DFT results

L12 Pt3Sn (111) surface (space group Pm-3m, #221), thickness t = 9.3 Å | r2SCAN | electronic density of states near the Fermi level (within about 0.2 eV): 0.787 states/eV per atom
LaIr2Al2 (space group P4/nmm, #129) | PBEsol | electronic density of states near the Fermi level (within about 0.2 eV): 0.487 states/eV per atom | VRH shear modulus G: 42.80 GPa | Hill-averaged Young's modulus: 116.6 GPa | elastic stiffness c11: 208.0 GPa | elastic stiffness c12: 94.39 GPa | elastic stiffness c13: 114.3 GPa
HfTi2Cu3Ga3 (space group Amm2, #38) | r2SCAN | theoretical VBM–CBM gap: 0.00 eV
Ca2ScAl2Se6 (space group C2) | r2SCAN | electronic density of states near the Fermi level (within about 0.4 eV): 0.326 states/eV per atom | VRH shear modulus G: 32.57 GPa | Hill-averaged Young's modulus: 80.84 GPa | formation energy referenced to the C2/m phases of Ca2Sc3Se6 and Ca2Al3Se6: 6.252 meV per atom | Poisson's ratio (Hill): 0.241 | longitudinal sound velocity v_l (polycrystalline): 4.796 km/s
Y2AgGa9 (space group P4/mmm, #123), neutral Ag on the Y site (Ag_Y), supercell size: 24 atoms, reference: pure elements | LDA (remark: doubtful: it includes the strain energy of another functional's geometry) | energy of formation: 2.76 eV
Ca2PdCuAl4 (010) surface (space group Amm2, #38), thickness t = 6.2 Å | HISS | electronic density of states near the Fermi level (within about 0.2 eV): 0.593 states/eV per atom
Mg2RhAu (110) surface (space group Fm-3m, #225), thickness t = 8.9 Å | r2SCAN | mean nearest-neighbour distance: 2.694 Å | height difference between the highest and lowest nuclei in the film: 7.041 Å | minimum interatomic distance: 2.631 Å
TiMo3 (010) surface (space group Immm, #71), thickness t = 8.8 Å | HSE06 | electronic density of states near the Fermi level (within about 0.2 eV): 0.730 states/eV per atom
V3PN (space group Cmcm), (110) surface, 5.9 Å film | HISS | electronic density of states near the Fermi level (within about 0.2 eV): 0.463 states/eV per atom
SrIrCoB2 (space group I-4m2, #119) | PBEsol | electronic density of states near the Fermi level (within about 0.2 eV): 0.232 states/eV per atom | VRH shear modulus G: 70.48 GPa | Hill-averaged Young's modulus: 172.7 GPa | elastic stiffness c11: 268.6 GPa | elastic stiffness c12: 91.36 GPa | elastic stiffness c13: 37.64 GPa
Mg2Sc3Ag3 (space group P-1, #2), neutral Ag on the Sc site (Ag_Sc) (next to 6 Ag, 4 Mg and 4 Sc), cell size N_atoms = 32 | rMS-RPBEl | electronic density of states near the Fermi level (within about 0.4 eV): 0.684 states/eV per atom
SrMnF6 (space group R-3m, #166) | PBEsol | elastic stiffness c44: 26.98 GPa | maximum site-projected spin moment: 2.478 Bohr magnetons | Poisson's ratio (Hill): 0.342 | longitudinal sound velocity v_l (polycrystalline): 4.603 km/s | polycrystalline transverse sound velocity: 2.256 km/s | Debye temperature Θ_D from the average sound velocity: 326.6 K
Ge7S2Te5 (space group Cm), Se substituting for Te (site 3 of 5), 1 in 15 | HSE06 | theoretical widest DOS gap near the Fermi level E_F: 0.802 eV | theoretical highest occupied to lowest unoccupied eigenvalue gap: 0.802 eV
SnTe3 (100) surface (space group P4/nmm, #129), thickness t = 4.4 Å | HSE06 | theoretical VBM–CBM gap: 0.00 eV
chalcopyrite CuBS2, Br-on-S substitution (Br_S), 1 out of 16 | PBEsol (remark: doubtful) | total spin magnetic moment of the cell: 0.181 Bohr magnetons | maximum site-projected spin moment: 0.028 Bohr magnetons
Fe8Co2Si (100) surface (space group C2/m, #12), thickness t = 13.7 Å | PBEsol | theoretical VBM–CBM gap: 0.00 eV
La5Tl3 (space group C2/c, #15), neutral La on the Tl site (La_Tl) (next to 8 La and 2 Tl), Tl-rich environment, 32 atoms per supercell | PBEsol | energy of formation: 1.60 eV
BaSrMgPd (11-20) surface (space group R3m, #160), thickness t = 6.9 Å | TASK | E_vac − E_F: 2.30 eV
CaAlSiH (space group P3m1), (11-20) surface, 6.2 Å film | r2SCAN | ionization potential (IP): 4.37 eV
Mn2Fe2CoNi11 (space group Pmmm, #47) | r2SCAN | electronic density of states near the Fermi level (within about 0.4 eV): 0.518 states/eV per atom | spin polarization near the Fermi level: -39.92 % | maximum site-projected spin moment: 3.488 Bohr magnetons
CaCuAs (space group P31m, #157), neutral Cu on the As site (Cu_As) (next to 3 Ca and 6 Cu), supercell size: 27 atoms, reference: pure elements | vdW-DF-C09 (remark: doubtful: it includes the strain energy of another functional's geometry) | energy of formation: 2.17 eV
BaAu2GaAl (space group P4/nmm), (100) surface, 4.6 Å film | PBEsol | E_vac − E_F: 3.33 eV
La2Cu2O5 (space group Pbam), Se substituting for Cu, 1 in 8 | N12 (remark: doubtful: this method may have relaxed the cell to another structure than the given one) | electronic density of states near the Fermi level (within about 0.4 eV): 0.208 states/eV per atom
ZrCl (zirconium monochloride) (space group P-3m1, #164), sheet, 2-layer | LDA | E_vac − E_F: 4.71 eV
LaMo11Ir4 (space group Immm, #71), closely spaced impurity pair | MS1 (remark: doubtful: it includes the strain energy of another functional's geometry) | E_int of the pair (< 0 for attraction): -0.706 eV
NaBC (space group P-6m2, #187) | PET-OMAD-S (machine-learned potential) | bulk modulus B_0: 193 GPa
AgCoF4 (space group P2/m), Ni substituting for Co, 1 in 4 | vdW-DF-cx | theoretical widest DOS gap near the Fermi level E_F: 0.244 eV | theoretical highest occupied to lowest unoccupied eigenvalue gap: 0.095 eV
AuAg6Zn2, (110) film, approximately 11 Å thick, indexed in the ordered unit cell, with In on the outermost Ag sites | r2SCAN | electronic density of states near the Fermi level (within about 0.2 eV): 0.312 states/eV per atom
LaY3Hf3ZrO14 (space group R-3m, #166) | SevenNet-0 (machine-learned potential) | bulk modulus B_0: 165 GPa
LaAs5 (space group P21/m, #11), neutral La monovacancy (V_La), As-rich environment, 36 atoms per supercell | HSE06 (remark: doubtful: it includes the strain energy of another functional's geometry) | energy of formation: 1.66 eV
LaBiO3 (space group R-3, #148), neutral Bi on the La site (Bi_La), supercell size: 30 atoms, reference: pure elements | PBEsol | energy of formation: 5.62 eV
CdCN2 (cadmium cyanamide) (space group R-3m, #166), vanadium-on-Cd substitution, doped with 12.5% vanadium | r2SCAN | total spin magnetic moment of the cell: 3 Bohr magnetons | maximum site-projected spin moment: 2.425 Bohr magnetons